InSr2BaO (P4/mmm, #123)
functional: SOGGA
heat of formation: -1.3 eV/atom

PdTi (P4/nmm, #129)
functional: PET-OMat-S (machine-learned potential)
heat of formation: -0.5 eV/atom

ordered Al1.5In0.5S3 (Cm, #8)
functional: hybrid DFT (HSE06)
highest zone-center phonon frequency of the computed cell: 524.3 cm-1
alloy formation enthalpy from the I41md parent compounds In2S3 and Al2S3: -1.383 meV/atom

PdBaAs2 (Cmcm, #63)
functional: DFT (PBEsol)
atomic volume: 23 Å³ per atom

Al5RhZr (P4/mmm, #123)
functional: HISS
atomic volume: 17 Å³ per atom

LuAcNa2Se4 (P2/m, #10)
functional: hybrid DFT (HSE06)
computed minimum direct band gap: 2.933 eV

ordered Sn0.8Ge0.2Se (R-3m, #166)
functional: optB88-vdW
heat of formation: -0.4 eV/atom

AuAg3TeSe (R3, #146), +0.8% biaxial strain parallel to (0001)
functional: revTPSS
atomic volume: 23 Å³ per atom